Computed values

Within r2SCAN meta-GGA, O at the Σ3 (110) twist grain boundary in bcc Mo (interstitial, 1.19 solute atoms per nm²) is found to have a nearest-neighbor O-Mo distance (shortest) of 2.03 Å, a Bader partial charge on the O solute of -1.29 e and a GB expansion along the plane normal, referenced to the clean GB of 0.05 Å.